Formula & Space group & System & lab value & Method & Remark & CBM effective mass [m_e] \\
\hline
tetragonal zirconium orthogermanate (ZrGeO$_4$) & #115 & - & - & GGA-PBE & - & 0.25 \\
I$_2$LaTe$_2$ & - & nanosheet & - & GGA-PBEsol & doubtful & 1.26 \\
Y2ScInN4 & Cm & -1.5% uniaxial strain along [100] & - & DFT-LDA & - & 0.36 \\
orthorhombic lead zirconate titanate 50/50 (Pb$_2$ZrTiO$_6$) & #25 & -2.25% (001) biaxial strain, out-of-plane dimension fixed & - & SCAN & doubtful & 1.07 \\
tetragonal InRbS$_2$ & #122 & - & - & DFT-LDA & - & 0.30 \\
tetragonal BaO$_6$PbZr$_2$ & #99 & - & - & MS2 & - & 0.53 \\
monoclinic Ge$_3$N$_8$Si$_2$Zr & #6 & - & - & GGA-PBEsol & - & 0.36 \\
monoclinic Al$_2$Li$_2$Se$_3$Te & #5 & - & - & mBJ & - & 0.39 \\
orthorhombic O$_8$Si$_3$Sn & #42 & - & - & DFT-LDA & - & 0.86 \\
tetragonal N$_8$Si$_5$Zr & #82 & - & - & GFN1-xTB (tight binding) & - & 4.13 \\
monoclinic Mg$_3$O$_8$Zn$_5$ & #6 & - & - & GGA-PBE & - & 0.25 \\
monoclinic HfS$_4$Zr & #7 & - & - & GGA-PBEsol & - & 0.61 \\
orthorhombic MgO$_5$Zn$_4$ & #44 & [010] axis strained uniaxially by +1.2% & - & GGA-PBEsol & - & 0.18 \\
anatase titanium(IV) oxide & #141 & -2% (110) biaxial strain & unstrained TiO2 (anatase, I41/amd): electron mass = 1 m_e (smallest effective mass, slightly oxygen-deficient) & LDA (VWN) & - & 0.53 \\
WMo3S8 & Imm2 & -1.2% biaxial strain in the (010) plane & - & PBE+D3(BJ) & doubtful & 0.53 \\
cubic CaO$_6$Sn$_2$Sr & #225 & - & - & rSCAN & - & 0.24 \\